DFT results

Mg4Sn3Ge3O16 (P3m1), V_Mg⁰ (site 1 of 4), 26-atom cell, μ_i = μ_i(pure element)
functional: r²SCAN+D3(BJ)-ATM
defect formation energy: 9.9 eV

NbRhCo2 (P4/mmm), Fe_Rh, site fraction 1/8
functional: r2SCAN
spin polarisation near the Fermi level: -71.01 %
net spin moment of the cell: 15.08 μB
largest spin moment on one atom: 2.342 μB

Mg4GaSn (P4/mmm), (101) slab, 7.6 Å thin film
functional: r2SCAN
surface energy: 0.6 J/m²

In5N2P2Sb (I-4m2), (100) surface, 3.9 Å film
functional: LDA
remark: doubtful: it includes the strain energy of another functional's geometry
surface energy: 0.6 J/m²

MnAl3 (P4_2/mnm)
functional: PBEsol
density: 3.554 g/cm³
mean distance to the nearest neighbour: 2.407 Å
lattice constant a: 6.198 Å
lattice constant c: 6.612 Å
mean distance from Al to its 2 nearest neighbours: 2.433 Å
experiment: MnAl3 (phase not stated): density 3.896 g/cm³ (X-ray)

BaAu2P4 (Fddd), (100) slab, 4.9 Å thin film
functional: HSE06
computed band gap: 0.5 eV

TiCu5In2 (P4/mmm), V_Cu⁰ (8-fold site), supercell size: 32 atoms
functional: HSE06
density of states within about 0.4 eV of the Fermi level: 0.313 states/eV per atom

CaYRh4Ge4 (Cmmm), Ir_Rh, site fraction 1/12
functional: BEEF-vdW
density of states within about 0.4 eV of the Fermi level: 0.471 states/eV per atom

TaRu2Pt (P4/mmm), V_Pt⁰, supercell size: 32 atoms
functional: r2SCAN
density of states within about 0.4 eV of the Fermi level: 0.756 states/eV per atom

rock-salt InSe (Fm-3m), V substituting for In, 25% V
functional: PBEsol
density of states within about 0.4 eV of the Fermi level: 0.540 states/eV per atom
spin polarisation near the Fermi level: 36.34 %
net spin moment of the cell: 3.164 μB
largest spin moment on one atom: 2.879 μB

SrCaSn (P31m), Sr_i⁰, supercell size: 27 atoms
functional: HSE06
computed widest gap near the Fermi level: 0.312 eV
computed gap between filled and empty levels: 0.000 eV

Zr2Ni7 (C2/m), (001) slab, 11.9 Å thin film
functional: PBEsol
density of states within about 0.2 eV of the Fermi level: 1.107 states/eV per atom

S (P3_221), Ag_S, site fraction 1/54
functional: r²SCAN+rVV10
substitution energy: 0.7 eV

Ag5F4Br (I4/m)
functional: WC
energy of formation: -0.9 eV per atom

Ti5CuSb2 (I4/mcm), Hf_Ti (6-fold site), 5% Hf substitution
functional: r2SCAN
density of states within about 0.4 eV of the Fermi level: 1.058 states/eV per atom

HfMoN (P4/nmm), (101) slab, 8.8 Å thin film
functional: HSE06
remark: doubtful: it includes the strain energy of another functional's geometry
surface energy: 3.5 J/m²

Nb2FeGa3 (P6_3/mmc)
functional: HISS
computed band gap: 0.0 eV

La2Sb4O8BrCl (I4/mmm)
functional: PBEsol
energy of mixing from LaSb2O4Cl and LaSb2O4Br in the P4/mmm structure: 1.491 meV/atom

ZrFe2Sn (Fm-3m)
functional: PBEsol
volume: 15 Å³ per atom

ZrTiMoCu (F-43m), Mg_Ti, site fraction 1/8
functional: r²SCAN+rVV10
density of states within about 0.4 eV of the Fermi level: 0.688 states/eV per atom

Cd4I5Br3 (Pm)
functional: r2SCAN
remark: doubtful: it includes the strain energy of another functional's geometry
energy of formation: -1.0 eV per atom

ordered GaTe0.5S0.5, two-dimensional crystal
functional: TM
remark: doubtful
ionization potential: 4.9 eV

Ir4Cu3O12 (Im-3), V_Cu⁰, 38-atom cell, μ_i = μ_i(pure element)
functional: HSE06
remark: doubtful: it includes the strain energy of another functional's geometry
defect formation energy: 2.2 eV

Cd4HgSeTe4 (Cm), Ga_Cd (site 4 of 4), site fraction 1/12
functional: MS-PBEl
remark: doubtful: it includes the strain energy of another functional's geometry
substitution energy: 0.8 eV